Calculated properties

Compound & Space group & System & Theory & Remark & Result \\
\hline
ordered Mg0.75Cd0.25Te & P-43m, #215 & tantalum-for-cadmium substitution, alloy with ordered site occupancies & hybrid DFT (HSE06) & - & emission width at 300 K (hole capture at charge 0) 0.27 eV \\
Al7BN8 & Cm, #8 & barium-for-boron substitution, alloy with ordered site occupancies & hybrid DFT (HSE06) & not converged with the cell's size; not checked against measurements & emission width at 300 K (electron capture at charge 0) 0.64 eV \\
ordered AlSb0.75As0.25 & P-43m, #215 & iridium-for-aluminum substitution, alloy with ordered site occupancies & hybrid DFT (HSE06) & a lower state may be missing & emission width at 300 K (electron capture at charge +1) 0.20 eV \\
silicon carbodiimide nitride & Aea2, #41 & tungsten-for-silicon substitution & DD-RSH-CAM & - & emission width at 300 K (electron capture at charge +1) 0.78 eV \\
ordered Ga0.25Al0.75P & P-43m, #215 & palladium-for-aluminum substitution, alloy with ordered site occupancies & hybrid DFT (HSE06) & - & emission width at 300 K (electron capture at charge 0) 0.26 eV \\
ordered In0.25Al0.75As & P-43m, #215 & titanium interstitial, alloy with ordered site occupancies & hybrid DFT (HSE06) & a lower state may be missing; this method missed its lab check on levels & emission width at 300 K (electron capture at charge +2) 0.22 eV \\
ordered In0.125Al0.875N & Cm, #8 & platinum-for-aluminum substitution, ordered compound, not a random alloy, Wyckoff site 2a, 4 × N at d_avg = 1.91 Å & DD-RSH-CAM & - & emission width at 300 K (hole capture at charge -1) 0.51 eV \\
zirconium silicate & I41/amd, #141 & nickel-for-silicon substitution & hybrid DFT (HSE06) & this method missed its lab check on levels & emission width at 300 K (hole capture at charge -2) 0.71 eV \\
ordered Ga0.75Al0.25P & P-43m, #215 & platinum-for-aluminum substitution, alloy with ordered site occupancies & DD-RSH-CAM & a lower state may be missing; a charge may not be stable & emission width at 300 K (electron capture at charge 0) 0.26 eV \\
YAG (Y3Al5O12) & Ia-3d & Be on Y's site & hybrid DFT (HSE06) & not checked against measurements & emission width at 300 K (electron capture at charge 0) 0.77 eV \\
ordered Mg0.25Zn0.75Se & P-43m, #215 & vanadium-for-magnesium substitution, alloy with ordered site occupancies & hybrid DFT (HSE06) & this method missed its lab check on levels & emission width at 300 K (hole capture at charge 0) 0.35 eV \\
C-type dysprosium oxide & - & ruthenium-for-dysprosium substitution, at the 8a Wyckoff position with 6 O nearest neighbours, average distance 2.28 Å & DD-RSH-CAM & - & emission width at 300 K (hole capture at charge 0) 0.65 eV \\
cadmoselite (cadmium selenide) & - & vanadium-for-cadmium substitution & hybrid DFT (HSE06) & this method missed its lab check on levels & emission width at 300 K (hole capture at charge 0) 0.35 eV \\
α-gallium oxide & R-3c, #167 & vanadium-for-gallium substitution & hybrid DFT (HSE06) & this method missed its lab check on levels & emission width at 300 K (hole capture at charge 0) 0.70 eV \\
cubic zinc sulfide & - & carbon-for-sulfur substitution & hybrid DFT (HSE06) & - & emission width at 300 K (hole capture at charge -2) 0.40 eV \\
tungsten trioxide & P21/c, #14 & iridium-for-tungsten substitution & hybrid DFT (HSE06) & - & emission width at 300 K (electron capture at charge 0) 0.63 eV \\
zeta-niobium pentoxide & - & vanadium-for-niobium substitution & hybrid DFT (HSE06) & this method missed its lab check on levels & emission width at 300 K (hole capture at charge -1) 0.74 eV \\
Al8SbAs7 & F-43m & interstitial Mo, an ordered alloy & DD-RSH-CAM & a lower state may be missing; this method missed its lab check on levels & emission width at 300 K (hole capture at charge 0) 0.26 eV \\
ordered Hf0.5Zr0.5O2 & Cmmm, #65 & silver-for-hafnium substitution & hybrid DFT (HSE06) & - & emission width at 300 K (electron capture at charge -2) 0.70 eV \\
ordered Mg0.5Zn0.5O & Pmc21, #26 & rhenium-for-zinc substitution, alloy with ordered site occupancies & DD-RSH-CAM & - & emission width at 300 K (hole capture at charge +2) 0.71 eV \\
rhombohedral barium titanate & - & iron-for-titanium substitution & DD-RSH-CAM & this method missed its lab check on levels & emission width at 300 K (hole capture at charge -2) 0.75 eV \\
tantalum(V) nitride & Cmcm, #63 & rhenium-for-tantalum substitution, 8f site, 6-fold N coordination, ⟨d⟩ = 2.09 Å & DD-RSH-CAM & - & emission width at 300 K (hole capture at charge +1) 0.51 eV \\
gallium antimonide-I & - & platinum-for-gallium substitution & DD-RSH-CAM & an unsure finite-size correction & emission width at 300 K (electron capture at charge 0) 0.21 eV \\
ordered In0.75Al0.25As & P-43m, #215 & strontium-for-aluminum substitution, alloy with ordered site occupancies & DD-RSH-CAM & this method missed its lab check on levels & emission width at 300 K (electron capture at charge 0) 0.19 eV \\